Computed values

According to HSE06-D3(BJ)//r²SCAN+rVV10 with a ωB97M-V cluster correction, the etch step (*O)3Si(OSi(CH3)3) + HCl(g) → (*O)3SiCl + Si(CH3)3(OH)(g) (HCl replacing OSi(CH3)3) on amorphous SiO2 with 2.1 OSiMe3 and 2.1 OH per nm² (at the Si that starts bonded to O at 1.59, O at 1.61, O at 1.65 and O at 1.65 Å, whose 1.59 Å bond breaks, 1.45 nm² cell) (remark: r2SCAN+rVV10 missed its lab check on barriers; a higher saddle may lie on the way; one patch of a glass that a learned potential made; one site of one small amorphous model; the saddle covers only a later part of the step) has a forward barrier from the adsorbed state of 1.43 eV and a transition state energy E_TS referenced to the free reactants of 1.04 eV.